Task: estimate the harmonic transition-state theory on RPBE//rev-vdW-DF2 result for the reaction Ru(tmm)* + O* → Ru* + CH2C(CH2)CH2O* on Ru(10-11) (tmm: trimethylenemethane) (remark: the saddle is only one stage's, and another may be higher; DFT didn't follow the whole path).
Answer: log10 of the forward rate constant in site⁻¹ s⁻¹ at 200 °C and unit coverages -9.8, log10 of the forward rate constant in site⁻¹ s⁻¹ at 300 °C and unit coverages -5.7, log10 of the forward rate constant in site⁻¹ s⁻¹ at 400 °C and unit coverages -2.8 and 300 °C reverse rate constant per site at unit coverages, log10(k/s⁻¹) 4.9

Task: estimate the harmonic transition-state theory on r2SCAN+rVV10//rev-vdW-DF2 result for the bond scission of adsorbed MoOF3 that gives MoF3* and O* on molybdenum (111) (remark: the same calculation in rev-vdW-DF2 missed its lab check on barriers).
Answer: log10 of the forward rate constant in s⁻¹ at 200 °C 4.2, log10 of the forward rate constant in s⁻¹ at 300 °C 5.7, log10 of the forward rate constant in s⁻¹ at 400 °C 6.8 and 300 °C reverse rate constant per site at unit coverages, log10(k/s⁻¹) 2.6

Task: estimate the harmonic transition-state theory on RPBE//rev-vdW-DF2 result for the reaction Ir(MeCp)(chd)* → Ir(cyclo[C(CH2)CHCHCHCH])(chd)* + H* on Ir(111) (chd: 1,3-cyclohexadiene) (remark: the reactant is unbound in this method, so this means little).
Answer: log10 of the forward rate constant in s⁻¹ at 200 °C 8.0, log10 of the forward rate constant in s⁻¹ at 300 °C 9.0 and log10 of the forward rate constant in s⁻¹ at 400 °C 9.7